[r²SCAN] Ge4Te3S [R3m]: shear modulus μ = 20 GPa, tensile modulus = 49 GPa
[r²SCAN] Pt6B [C2/c]: K_0 = 248 GPa